Computed values

Formula; Symmetry; Theory; Result
ErCu4Au; F-43m; r²SCAN; "smallest copper–copper separation d_min 2.47 angstrom; shortest Cu–Au distance 2.91 angstrom; shortest Er–Cu distance 2.91 angstrom"
Na2AgMgBr5; Cmc21; r²SCAN+rVV10; "shortest Ag–Br distance 2.59 angstrom; shortest Mg–Br distance 2.64 angstrom; shortest Na–Br distance 2.91 angstrom"
SrAg4In4; I4/m; r²SCAN; "shortest Ag–In distance 2.80 angstrom; shortest Sr–Ag distance 3.26 angstrom"
K2ZnPd2O6; C2/m; r²SCAN; "shortest Pd–O distance 2.02 angstrom; shortest Zn–O distance 2.10 angstrom; shortest K–O distance 2.67 angstrom"
HoTmAg2Te4; Cmm2; r²SCAN+rVV10; "shortest Ag–Te distance 2.87 angstrom; shortest Tm–Te distance 2.99 angstrom; shortest Ho–Te distance 3.01 angstrom"
TbSb; Fm-3m; r²SCAN+rVV10; shortest Tb–Sb distance 3.09 angstrom
Sc5Co2Rh; I4/mcm; r²SCAN; "smallest cobalt–cobalt separation d_min 2.16 angstrom; shortest Sc–Co distance 2.64 angstrom; shortest Sc–Rh distance 2.83 angstrom"
HfPd8Zn2; C2/m; r²SCAN; "shortest Pd–Zn distance 2.59 angstrom; shortest Hf–Pd distance 2.70 angstrom"
La6MgFe2; Immm; r²SCAN; "smallest iron–iron separation d_min 2.31 angstrom; shortest La–Fe distance 2.98 angstrom; shortest La–Mg distance 3.27 angstrom"
YMg3Zn8; P3m1; r²SCAN; "smallest zinc–zinc separation d_min 2.55 angstrom; shortest Mg–Zn distance 2.99 angstrom; shortest Y–Zn distance 3.05 angstrom"
CaY2AgAu2Al3; Amm2; r²SCAN; "shortest Ag–Al distance 2.71 angstrom; shortest Au–Al distance 2.78 angstrom; shortest Ca–Ag distance 3.00 angstrom; shortest Y–Au distance 3.01 angstrom"
CrMn2Zn; Fm-3m; r²SCAN; "shortest Cr–Mn distance 2.64 angstrom; shortest Mn–Zn distance 2.64 angstrom"
Cs2CrS4; Pnma; r²SCAN+rVV10; "shortest Cr–S distance 2.06 angstrom; shortest Cs–S distance 3.42 angstrom"
Sr2CaAu2; P4/mbm; r²SCAN; "smallest gold–gold separation d_min 3.08 angstrom; shortest Ca–Au distance 3.21 angstrom; shortest Sr–Au distance 3.27 angstrom"
La3InGa2; P4/mmm; r²SCAN; "shortest La–Ga distance 3.28 angstrom; shortest La–In distance 3.41 angstrom"
Ce3ON2; Immm; r²SCAN; "shortest Ce–N distance 2.50 angstrom; shortest Ce–O distance 2.53 angstrom"